{"compound": "MoBeB", "space_group": "P63/mmc", "system": "(10-12) surface", "method": "LDA", "specific surface energy [J/m²]": 2.83}
{"compound": "KLa3S2F6", "space_group": "P4mm", "system": "(001) surface", "method": "r2SCAN", "remark": "may be polar", "specific surface energy [J/m²]": 0.58}
{"compound": "Ti7Ir6Pt3N3", "space_group": "Pm-3m", "system": "(111) surface", "method": "r2SCAN", "specific surface energy [J/m²]": 2.13}
{"compound": "ordered Hg0.3Zn0.7SiAs2", "space_group": "C2", "system": "(105) surface", "method": "r2SCAN", "specific surface energy [J/m²]": 0.68}
{"compound": "La6Cu5Sb8", "space_group": "I-4", "system": "(101) surface", "method": "r2SCAN", "specific surface energy [J/m²]": 0.95}
{"compound": "Zr6VBr11", "space_group": "P-1", "system": "(02-1) surface", "method": "r2SCAN+rVV10", "specific surface energy [J/m²]": 0.21}
{"compound": "CsAu3S2", "space_group": "P-3m1", "system": "(0001) surface, same facet, different termination", "method": "r2SCAN+rVV10", "remark": "may be polar", "specific surface energy [J/m²]": 0.54}
{"compound": "CaZn2Sb2", "space_group": "P-3m1", "system": "(10-12) surface", "method": "r2SCAN", "specific surface energy [J/m²]": 0.48}
{"compound": "Li2Mg3F8", "space_group": "P43212", "system": "(100) surface", "method": "r2SCAN+rVV10", "specific surface energy [J/m²]": 0.43}
{"compound": "ZnNb5S12", "space_group": "P2/c", "system": "(10-2) surface", "method": "r2SCAN+rVV10", "specific surface energy [J/m²]": 0.36}
{"compound": "Lu2Ti3O7S2", "space_group": "P21/m", "system": "(001) surface", "method": "r2SCAN", "specific surface energy [J/m²]": 0.35}
{"compound": "Ruddlesden–Popper Ba3Sn2O7", "system": "(001) surface", "method": "r2SCAN", "specific surface energy [J/m²]": 0.54}